Computed values

When the gas-phase dissociative electron attachment e⁻ + BCl2(OEt) → BCl(OEt)⁻ (as loosely held pieces) + Cl is calculated with CCSD(T)//ωB97X-D3(BJ) (remark: not checked against measurements), the thermochemical threshold energy at 0 K is 3.91 eV.
We ran r2SCAN on an O atom (bonded to 1 Ga and 2 Zn; 1.82 Å from the defect) at an O vacancy holding two H (charge +2; as one H on metal and a hydroxyl; the missing O was bonded to 1 Ga and 3 Zn; nearest metals Ga at 1.7 Å, Zn at 2.0 Å, Zn at 2.1 Å, Zn at 2.4 Å and Ga at 3.3 Å) in amorphous In-Ga-Zn oxide (In:Ga:Zn = 1:3:6) (remark: such values missed their lab check; a learned potential made the glass; includes a lasting rearrangement of the glass; the sign means little, as η is near 1) and found that its quadrupole coupling C_Q of ¹⁷O is -3.69 MHz and its field-gradient asymmetry η is 0.96.